{"compound": "reduced-density amorphous InGaZnO4 (ρ = 5.53 g cm⁻³)", "system": "O atom (of a hydroxyl; neighbours Zn at 2.03 Å (which has 4 O), Zn at 2.05 Å (4 O), In at 2.47 Å (6 O); H at 0.968 Å; 0.97 Å from the defect) at interstitial H (charge +1; as a hydroxyl; nearest metals Zn at 2.5 Å, Zn at 2.5 Å, In at 2.8 Å, Zn at 3.4 Å and In at 3.5 Å), 1 eV broadening, energy scale calibrated to ZnO's measured peak", "method": "r2SCAN with a full core hole", "remark": "such values missed their lab check; a learned potential made the glass", "onset of the O K-edge absorption (where the cross-section reaches 0.25 Mb) [eV]": 532.96, "centroid of the O K-edge absorption (over 528 to 548 eV) [eV]": 538.89, "peak energy of the O K-edge absorption (1st of 3 peaks) [eV]": 535.3, "peak energy of the O K-edge absorption (2nd of 3 peaks) [eV]": 539.1, "peak energy of the O K-edge absorption (3rd of 3 peaks) [eV]": 545.4}